tetragonal Cs₃NiCl₅ (space group I4/mcm); DFT-PBEsol; formation energy from the elements -1.54 eV per atom
tetragonal Zr₃Ga₂ (space group P4/mbm); DFT-PBEsol; formation energy from the elements -0.58 eV per atom